DFT results

lithium scandium bromide (Li3ScBr6) (#5) | HSE06 | calculated band gap: 4.53 eV
FrRb2Au3 (#123) | r2SCAN shifted to the HSE06 gap + SOC | refractive index at long wavelengths: 2.55 | electronic permittivity: 6.48 | refractive index at 589 nm: 3.18 | birefringence at long wavelengths: 0.055 | birefringence at 589 nm: 0.023 | onset of direct absorption at 1 per μm: 1.66 eV